DFT results

According to HSE06 hybrid DFT, sodium cadmium chloride (NaCdCl3) (R-3m) has a calculated minimum direct energy gap of 4.64 eV.
At the HSE06 hybrid DFT level, rubidium cadmium arsenide (RbCdAs) (P4/nmm) shows a calculated minimum direct energy gap of 0.89 eV.
According to HSE06 hybrid DFT, Mn4OSe3 (R3m) has a calculated minimum direct energy gap of 2.48 eV.
At the HSE06 hybrid DFT level, ordered ZrI0.5Cl2.5 (Amm2) shows a calculated minimum direct energy gap of 0.99 eV.
At the HSE06 hybrid DFT level, bismuth pentafluoride (P4bm) shows a calculated minimum direct energy gap of 3.02 eV.
At the HSE06 hybrid DFT level, rubidium scandium tin oxide (RbScSnO4) (Pm) shows a calculated minimum direct energy gap of 4.72 eV, a ρ of 4.45 g/cm^3 and a formation energy with respect to competing phases of 24 meV/atom.
At the DFT (PBE) level, Ba4Fe2S4I5 (I4/m) shows a calculated minimum direct energy gap of 0.31 eV.
According to r2SCAN+U, tin molybdenum fluoride (SnMo2F8) (Cm) has a calculated minimum direct energy gap of 4.22 eV.
According to HSE06 hybrid DFT, ordered CrI1.5Br1.5 (P1) has a calculated minimum direct energy gap of 2.31 eV.
According to HSE06 hybrid DFT, TlCa(NO2)3 (Cm) has a calculated minimum direct energy gap of 4.34 eV, a ρ of 3.51 g/cm^3 and a formation energy with respect to competing phases of 155 meV/atom.
According to r2SCAN meta-GGA, iron gold sulfide (FeAuS2) (I-42d) has a calculated minimum direct energy gap of 0.76 eV.
According to r2SCAN+rVV10, rubidium aluminum antimonide (RbAlSb2) (P21) has a calculated minimum direct energy gap of 1.21 eV.
According to HSE06 hybrid DFT, barium niobium oxide (Ba4Nb2O9) (P-3m1) has a calculated minimum direct energy gap of 4.54 eV.
At the HSE06 hybrid DFT level, Y2ICl2 (C2/m) shows a calculated minimum direct energy gap of 1.21 eV.
According to HSE06 hybrid DFT, Ga6P7H3 (P1) has a calculated minimum direct energy gap of 2.59 eV.
At the HSE06 hybrid DFT level, Sr4BiNTe (I4mm) shows a calculated minimum direct energy gap of 1.60 eV.
At the r2SCAN meta-GGA level, Na4CuO2I2 (Ibam) shows a calculated minimum direct energy gap of 1.48 eV.
According to HSE06 hybrid DFT, Cs2Au2SeS (Amm2) has a calculated minimum direct energy gap of 2.91 eV.
At the r2SCAN meta-GGA level, Ca5Al2S8 (P-4) shows a calculated minimum direct energy gap of 3.74 eV.
According to HSE06 hybrid DFT, Li3CuO3 (P42/mnm) has a calculated minimum direct energy gap of 2.71 eV.
At the HSE06 hybrid DFT level, silver tantalate (Cmcm) shows a calculated minimum direct energy gap of 3.83 eV.
At the r2SCAN meta-GGA level, Ca2MnPCl3 (P3m1) shows a calculated minimum direct energy gap of 1.32 eV.
At the HSE06 hybrid DFT level, Ga2ZrS4 (P3m1) shows a calculated minimum direct energy gap of 1.91 eV.
According to HSE06 hybrid DFT, Sr2FeInO5 (Ima2) has a calculated minimum direct energy gap of 3.28 eV.